We ran r2SCAN+rVV10 on a full inhibitor layer of 1,2-ethanedithiol (bound by ethanedithiol → C2H5S2* + H*, opening a bond of the surface) on amorphous SiO₂ surface with an OH density of 4.1 nm⁻² (1.45 nm² supercell, coverage of 3.4 molecules/nm²) (remark: one patch of a glass that a learned potential made; sensitive to the site; the slab has a lower form; this layer may not form) and found that its absolute energy of the slab's highest occupied level (vs. vacuum) is -5.95 eV and its lowest unoccupied state of the slab, referenced to vacuum is -2.16 eV.